Computed values

| compound | symmetry | system | theory | remark | ²⁹Si isotropic hyperfine coupling constant [MHz] | ²⁹Si anisotropic HFCC A_aniso (A∥ = A_iso + 2A_aniso) [MHz] |
|---|---|---|---|---|---|---|
| diamond cubic Si | Fd-3m | Ge on Si's site next to Se on Si's site, charge +1, spin 1/2, about C3v symmetry, nucleus: Si with 4 Si at 2.35 to 2.36 Å, 7.93 Å from the atom with the most spin, mean of 3 alike | PBEsol on HSE06 geometries | probably depends on the cell's size; the isotropic part lacks core polarization | -8.71 | -0.46 |
| 4H-SiC | P6₃mc | Al_Si-Fᵢ, 4H polytype, charge -1, spin 1/2, on the hexagonal site of Si, about C1 symmetry, nucleus: Si with 4 C at 1.83 to 1.89 Å, 1.83 Å from the atom with the most spin, mean of 2 alike | r²SCAN on HSE06 geometries | this charge is never the stable one; the isotropic part lacks core polarization | 28.3 | -1.11 |
| hafnon (HfSiO₄) | - | Si_Hf-Si_Hf, charge -1, spin 1/2, about C1 symmetry, nucleus: Si with 4 O at 1.60 to 1.68 Å, part of the defect, 2.89 Å from the atom with the most spin | DD-PBE0 on HSE06 geometries | this charge is never the stable one; the isotropic part lacks core polarization | 7.50 | -1.79 |
| β-Si3N4 | P63/m | C on Si's site next to Mg on Si's site, charge -1, spin 1/2, about C1 symmetry, nucleus: Si with 4 N at 1.68 to 1.75 Å, 3.24 Å from the atom with the most spin | r²SCAN on HSE06 geometries | the isotropic part lacks core polarization | 11.9 | -0.75 |